compound; symmetry; system; method; D(E) averaged from about 0.4 eV below to about 0.4 eV above EF [states/eV per atom]
Ta2MoRh9; No. 123; point defect v_Mo×, 48-atom host supercell; GGA-PBEsol; 0.684
Ca2Pt3Zn; No. 166; point defect v_Ca×, 24-atom host supercell; GGA-PBEsol; 0.406